{"formula": "HfSiC₂", "sg": "R3m, rhombohedral", "xc": "HSE06", "computed maximum bandgap in the neighbourhood of the Fermi energy [eV]": 2.041, "computed E_LUMO − E_HOMO [eV]": 2.041}
{"formula": "ScAlN₂", "sg": "R-3m, rhombohedral", "case": "Si at the Al position, 1 out of 7", "xc": "PBEsol", "lattice parameter a [Å]": 3.011, "c-axis length [Å]": 14.72, "average distance from the dopant site to its 6 nearest neighbors [Å]": 1.988, "ΔV_atom/V_atom [%]": -1.307}
{"formula": "Al2NP", "sg": "P3m1", "xc": "MACE-MPA-0 (machine-learned potential)", "Voigt–Reuss–Hill shear modulus [GPa]": 54.37, "Hill-averaged Young's modulus [GPa]": 141.4, "stiffness matrix element C11 [GPa]": 175.1, "stiffness matrix element C12 [GPa]": 84.07, "stiffness matrix element C13 [GPa]": 74.48, "stiffness matrix element C33 [GPa]": 255.9}
{"formula": "NbSbF", "sg": "R3m", "case": "(11-20) surface, 4.6 Å film", "xc": "PBEsol", "specific surface energy [J/m^2]": 0.55}
{"formula": "Li2AgP", "sg": "P63/mmc", "case": "(0001) surface, 11.5 Å film", "xc": "PBEsol", "specific surface energy [J/m^2]": 0.56}
{"formula": "FeCoPtPdNi8", "sg": "Pm", "xc": "EAM (force field)", "Voigt–Reuss–Hill shear modulus [GPa]": 64.84, "Hill-averaged Young's modulus [GPa]": 173.6, "ω_max(Γ) of the simulation cell [cm^-1]": 298.5, "ΔH_mix relative to Fe₂PtPdNi₈ (Pm) and Co₂PtPdNi₈ (Pm) [meV/atom]": -2.353, "Poisson's ratio (Hill)": 0.339, "polycrystalline longitudinal sound velocity [km/s]": 4.995}
{"formula": "strontium nitride iodide", "sg": "R-3m, rhombohedral", "case": "O at the N position, 1 out of 7", "xc": "PBEsol", "remark": "doubtful", "net spin magnetisation per cell [μB]": 0.382, "maximum site-projected spin moment [μB]": 0.009}
{"formula": "CaPd₂As₂", "case": "thin (100)-oriented layer, about 9 Å thick, orientation given in the ordered crystal's axes, with antimony in place of the outermost arsenic", "xc": "PBEsol", "E_vac − EF [eV]": 4.26}
{"formula": "MnFeTe2", "sg": "P-3m1", "xc": "PBEsol", "lattice parameter a [Å]": 4.070, "c-axis length [Å]": 5.213, "mass density [g/cc]": 8.127, "average nearest-neighbor distance ⟨dNN⟩ [Å]": 2.617, "minimum atomic pair distance r_min [Å]": 2.606}
{"formula": "Ti2SiGe", "sg": "P2/m", "xc": "r²SCAN", "mean density of states in a window of roughly ±0.4 eV centred on EF [states/eV per atom]": 0.556}
{"formula": "body-centered cubic tantalum metal(110) surface", "case": "13.9 Å slab", "xc": "PBEsol", "mean density of states in a window of roughly ±0.2 eV centred on EF [states/eV per atom]": 1.271}
{"formula": "Ni₂PAsS₂", "sg": "P2₁, monoclinic", "xc": "PET-OMat-S (machine-learned potential)", "Voigt–Reuss–Hill shear modulus [GPa]": 60.21, "Hill-averaged Young's modulus [GPa]": 151.8}